DFT results

CrPdAs in Pnma, (001) face, d_slab = 15.1 Å by HSE => work function φ 4.57 eV